Computed values

## MoCo (space group Pm-3m)
WC results
remark: not the ground state
net magnetization: 1.0 μB per atom